{"compound": "Be2SnGeP4", "space_group": "I-4", "method": "HSE06", "electronic permittivity": 9.26, "refractive index": 3.04, "birefringence": 0.041, "reflectance below the gap": 0.255, "electronic polarisability [Å³ per formula unit]": 26.2}
{"compound": "HoNiSb", "space_group": "F-43m", "method": "HSE06", "electronic permittivity": 15.1, "refractive index": 3.89, "birefringence": 0.000, "reflectance below the gap": 0.349, "electronic polarisability [Å³ per formula unit]": 12.2}
{"compound": "CsSbClF3", "space_group": "I-42m", "method": "HSE06", "electronic permittivity": 2.66, "refractive index": 1.63, "birefringence": 0.175, "reflectance below the gap": 0.058, "electronic polarisability [Å³ per formula unit]": 12.2}
{"compound": "CaMg(TeO3)2", "space_group": "C2/c", "method": "r²SCAN", "electronic permittivity": 3.25, "ionic permittivity": 5.42, "refractive index": 1.80, "birefringence": 0.089, "reflectance below the gap": 0.082, "electronic polarisability [Å³ per formula unit]": 16.9}